DFT results

| Formula | System | Functional | Remark | Average change in silicon 2p binding energy from its perfect-crystal value for 3 atoms 2.4 Å from the defect center (initial-state approximation) [eV] | Average change in silicon 2p binding energy from its perfect-crystal value for 3 atoms 3.5 Å from the defect center (initial-state approximation) [eV] | Average change in silicon 2p binding energy from its perfect-crystal value for 6 atoms 3.7 Å from the defect center (initial-state approximation) [eV] | Average change in silicon 2p binding energy from its perfect-crystal value for 3 atoms 4.5 Å from the defect center (initial-state approximation) [eV] |
|---|---|---|---|---|---|---|---|
| c-Si | Sb(Si)–N(Si) complex, charge state 0 | DFT-r2SCAN | such values missed their lab check; one k-point can split like atoms by about 0.3 eV; the frozen core may make Si's shifts 10 to 20% too large | 0.86 | 0.05 | 0.16 | -0.14 |